{"compound": "Si", "space_group": "Fd-3m", "system": "interstitial Cr at the 90° Shockley partial, Burgers vector 1/6⟨112⟩, line along ⟨110⟩, glide plane (111), core structure: glide set, with the single-period reconstruction, one defect per 15.4 Å of line", "method": "dielectric-dependent r2SCAN hybrid on r2SCAN geometries", "remark": "the same calculation in r2SCAN missed its lab check; the clean core has a lower form, which was corrected for", "segregation energy to the dislocation for charge state +1, sign chosen so that positive means attraction [eV]": 0.42}
{"compound": "non-crystalline SiO₂ with 4.1 surface OH groups per square nanometer", "system": "inhibitor layer of CF3C2H4SH (bound by CF3C2H4SH + OH* → C3H4SF3* + H2O), 1.45 nm² of surface per supercell", "method": "rev-vdW-DF2//r2SCAN+rVV10", "remark": "r2SCAN+rVV10 missed its lab check on layers' densities and losses; one patch of a glass that a learned potential made; the slab has a lower form; this layer may not form", "incremental reaction energy per molecule from 0 to 0.7 molecules per nm² [eV]": 0.23, "incremental reaction energy per molecule from 0.7 to 1.4 molecules per nm² [eV]": 0.42, "incremental reaction energy per molecule from 1.4 to 2.1 molecules per nm² [eV]": 0.30, "incremental reaction energy per molecule from 2.1 to 2.8 molecules per nm² [eV]": 0.39}